Computed values

Crystal; Space group; Functional; Result
VSrO3; Cmcm; r²SCAN+U; magnetization M 0.2 μB/atom
Ca8CdTl2; C2/m; r2SCAN; DOS at the Fermi level 0.34 per eV per atom
AuSc4GeO; Cmcm; r2SCAN; ΔEf -1.5 eV/atom
Fe13O15; P-1; r²SCAN+U; "first-order pressure coefficient of the electronic gap -13.3 meV/GPa; calculated bandgap volume deformation potential αV 2.04 eV; calculated slope of the minimum direct gap vs. ln(V/V0) 1.80 eV; normalized volume derivative of the magnetic moment, (V/M)(dM/dV) 0.09; incompressibility K 153 GPa"
Zn2Ir2RhMgY3; Amm2; r2SCAN; (ρλ)_max (worst transport axis) 22.9 ×10⁻¹⁶ Ω m²
RuMnTiGe; I-4m2; r2SCAN; incompressibility 169 GPa
C21H14BrFO2S; P-1; r²SCAN+rVV10; calculated lowest direct bandgap 2.67 eV
Pb3PoO4Br2; Amm2; r²SCAN shifted to the HSE06 gap; "refractive index n (λ → ∞) 2.33; high-frequency dielectric constant 5.44; n(589 nm) 2.45; long-wavelength refractive-index anisotropy 0.126; birefringence Δn at 589 nm 0.142; Abbe number Vd 15"
V2TlCsBr8; R-3; r²SCAN+U+rVV10; "NN V–Br separation 2.38 Å; NN Tl–Br separation 3.29 Å; NN Cs–Br separation 3.74 Å"
BaTbMn2O5; P4/nmm; r²SCAN+U; ΔEf -2.8 eV/atom
PdNaCl4; P2_1/c; r²SCAN+rVV10; "NN Pd–Cl separation 2.33 Å; NN Na–Cl separation 2.74 Å"
Bi2Hf4SbP; P-3m1; r2SCAN; "interband contribution to ε2 at 3 eV 16; interband contribution to ε2 at 5 eV 11"
GaNpCl4; R-3m; r²SCAN+rVV10 shifted to the HSE06 gap; "refractive index n (λ → ∞) 1.92; high-frequency dielectric constant 3.71; n(589 nm) 1.97; long-wavelength refractive-index anisotropy 0.026; birefringence Δn at 589 nm 0.027; Abbe number Vd 28"
CeSiO4; I41/amd; r²SCAN with spin–orbit coupling; r2SCAN+SOC band gap 1.74 eV
Y2LiNaCl8; Cmmm; r²SCAN+rVV10; average electron effective mass 1.50 m₀
FrMgNiF6; Imma; r²SCAN+U; "NN Ni–F separation 1.82 Å; NN Mg–F separation 1.92 Å; NN Fr–F separation 3.05 Å"